Computed values

Compound	Functional	Remark	log10 of the forward rate constant in s⁻¹ at 200 °C, per site at unit coverages	log10 of the forward rate constant in s⁻¹ at 300 °C, per site at unit coverages	log10 of the forward rate constant in s⁻¹ at 400 °C, per site at unit coverages
the reaction MoO2(CH3)I* + H* → MoO2I* + CH4* on Mo(111)	harmonic transition-state theory on r2SCAN+rVV10//rev-vdW-DF2	the same calculation in rev-vdW-DF2 missed its lab check on barriers	1.9	4.0	5.5